Simulation summary

We ran transition-state theory on rev-vdW-DF2//r2SCAN+rVV10 on the reaction Et* + H* → C2H6 (ligand's removal by adsorbed hydrogen; following C2H6 → Et* + H*) on clean Rh(111) (0.99 nm² cell) (remark: not checked against measurements; its electronic state is in doubt; r2SCAN+rVV10's magnetism here may be an artefact) and found that its log10 of the rate constant of crossing the barrier in s⁻¹ (100 °C) is 6.2, its log10 of the rate constant of crossing the barrier in s⁻¹ (200 °C) is 7.9, its log10 of the rate constant of crossing the barrier in s⁻¹ (300 °C) is 8.9 and its log10 of the rate constant of crossing the barrier in s⁻¹ (400 °C) is 9.7.
When YNi4As2 [P42/mnm] (r2SCAN structure) is calculated with LAK + Boltzmann transport with a constant mean free path (remark: the same calculation in r2SCAN missed its lab check; a component's sign depends on the scattering that is assumed), the ordinary weak-field Hall coefficient at 295 K (negative if electron-like) (field along a) is -1.00 ×10⁻¹⁰ m³/C, the ordinary weak-field Hall coefficient at 295 K (negative if electron-like) (field along c) is 3.15 ×10⁻¹⁰ m³/C and the ordinary weak-field Hall coefficient at 295 K (negative if electron-like) (averaged over directions) is 0.380 ×10⁻¹⁰ m³/C.